Computed values

DFT-r2SCAN run on Cu₅As in Cmmm, fixed Fe₅As cell (remark: doubtful: it relaxed to a cell whose proportions differ from the given one's by over 8%) finished: minimum optical phonon frequency ω_min at the Γ point (imaginary modes negative) = 13.05 1/cm
DFT-PBEsol run on Co₂PtNiAl₂ in P4mm finished: K0 = 204 GPa